Crystal	System	Theory	Remark	Result
reaction Rh(C2H4)2(acac)* → Rh(C2H4)2* + acac* on Rh(211) precovered with 7.9 O per nm²	1.78 nm² cell, acac: acetylacetonate	harmonic transition-state theory on r2SCAN+rVV10//rev-vdW-DF2	the same calculation in rev-vdW-DF2 missed its lab check on clean surfaces' barriers; the barrier may be too high, as the path starts above the reactants' lowest state; the saddle has no imaginary mode on a rigid slab; the layer rearranges into a higher form than its reference, and a lower one may exist; any barrier to entering the layer is left out; DFT didn't follow the whole path; the slab's lower magnetic state isn't used; may be too fast, as any rise to the separated fragments isn't counted	decadic logarithm of the reactive sticking coefficient at 300 °C in the absence of blocking by the layer -0.8
oxidative attack of aqueous HO₂⁻ on the Si–Ge bond of the SiH₂(GeH₃)–GeH₃ cluster model of SiGe	reactants plus 4 explicit H2O, etchant conc. 1 M, multistep oxidative route	LC-ωPBE-D3(BJ)/SMD//B3LYP-D4	this method missed its lab check	G(reactant complex) − G(separated reactants) at 25 °C 19.5 kJ/mol; Gibbs free energy of the first transition state (Si-O bond formation) relative to the separated reactants at 25 °C 41.0 kJ/mol; Gibbs free energy of the intermediate (adduct) relative to the separated reactants at 25 °C 30.1 kJ/mol; relative Gibbs energy of TS2 at 25 °C (forming Ge–O, breaking Si–Ge and O–O, transferring H, separated reactants = 0) 75.3 kJ/mol; Gibbs free energy change from the separated reactants to the product complex at 25 °C -410.9 kJ/mol